DFT results

Crystal & Symmetry & Case & Functional & Computed smallest direct gap [eV] \\
\hline
strontium zirconium trioxide & I4/mcm & at the lattice parameters of SrTiO3 & PBE & 4.021 \\